First-principles data

Calculations on hexagonal BeO(112̄0) deposited on TiO₂(100) [P4₂/mnm] with r²SCAN+rVV10 with HSE06 band edges yield a ΔEv (BeO relative to TiO₂) of -0.500 eV and a ΔEc (BeO relative to TiO₂) of 5.72 eV.
Calculations on a film of monoclinic Nb₆C₅(021) on tetragonal MgF₂(101) with r²SCAN+rVV10 with HSE06 band edges (remark: this method failed a lab check: a barrier's change between two metals on one substrate) yield an electron injection barrier of 2.26 eV and a hole injection barrier of 7.38 eV.
Calculations on a MgCl₂/SnSe₂ van der Waals heterostructure with HSE06 with r²SCAN's spin-orbit shift yield a theoretical band gap Eg of SnSe₂ of 1.45 eV and a theoretical band gap Eg of MgCl₂ of 7.44 eV.
Calculations on bilayer IrNiTe₄ with r²SCAN+rVV10 yield an out-of-plane interlayer force constant per unit area of 101 GPa/nm, a shear stiffness of 27.1 GPa/nm and a vertical distance between the layers' facing surface atoms of 2.60 Å.
With r²SCAN+rVV10 with HSE06 band edges, we obtain for monolayer arsenene on Au(100) (remark: this method failed a lab check: a barrier's change between two contacts, against spectra) an electron injection barrier of 0.729 eV and a hole injection barrier of 1.38 eV.
Calculations on tetragonal La₄Cu₅Sb₈ (P4mm) with r²SCAN+rVV10 yield a volume per atom of 23.9 Å^3/atom.
Calculations on face-centered cubic Al(100) on top of face-centered cubic Pt(100), lattice match 4 with r²SCAN+rVV10 yield a work of separation of 5.18 J m⁻², a shortest nearest-neighbour distance across the interface of 2.37 Å and a contact potential difference Φ(Al) − Φ(Pt) of -1.55 eV.
Calculations on NaCl-type TmN(100) deposited on orthorhombic CdP₂(100) with r²SCAN+rVV10 with HSE06 band edges (remark: 4f levels left out) yield a ΔEv (TmN relative to CdP₂) of 0.108 eV and a ΔEc (TmN relative to CdP₂) of -1.07 eV.
Calculations on B1 LaBi(100) on top of cubic CoSi₂(111) with r²SCAN+rVV10 yield a work of separation of 1.49 J m⁻², a shortest nearest-neighbour distance across the interface of 2.86 Å and a contact potential difference Φ(LaBi) − Φ(CoSi₂) of -1.40 eV.
With HSE06 with r²SCAN's spin-orbit shift, we obtain for a CH/PbFI van der Waals heterostructure a theoretical band gap Eg of PbFI of 2.77 eV and a theoretical band gap Eg of CH of 4.32 eV.
With r²SCAN+rVV10 with HSE06 band edges, we obtain for rhombohedral perovskite PrAlO₃(112̄0) deposited on tetragonal CuInS₂(110), lattice match 2 (remark: 4f levels left out) a ΔEv (PrAlO₃ relative to CuInS₂) of -2.50 eV and a ΔEc (PrAlO₃ relative to CuInS₂) of 1.75 eV.
Calculations on body-centered cubic Na(111) on top of cubic NdB₆(111) with r²SCAN+rVV10 yield a work of separation of 1.01 J m⁻², a shortest nearest-neighbour distance across the interface of 2.67 Å and a contact potential difference Φ(Na) − Φ(NdB₆) of -1.46 eV.
With r²SCAN+rVV10 with HSE06 band edges, we obtain for cubic RbAu(110) deposited on cubic RuGe(110) a ΔEv (RbAu relative to RuGe) of -0.294 eV and a ΔEc (RbAu relative to RuGe) of -0.664 eV.
Calculations on CuAu-I-type MnPt(001) on top of face-centered cubic Au(110), lattice match 2 with r²SCAN+rVV10 yield a work of separation of 3.36 J m⁻², a shortest nearest-neighbour distance across the interface of 2.66 Å and a contact potential difference Φ(MnPt) − Φ(Au) of -0.585 eV.
With r²SCAN+rVV10, we obtain for orthorhombic NbB(010) on top of cubic PmPo(100) a work of separation of 2.48 J m⁻², a shortest nearest-neighbour distance across the interface of 3.01 Å and a contact potential difference Φ(NbB) − Φ(PmPo) of 0.797 eV.
Calculations on CaI2 on GeH with r²SCAN+rVV10 with HSE06 band edges yield a ΔEc (CaI₂ relative to GeH) of 0.743 eV.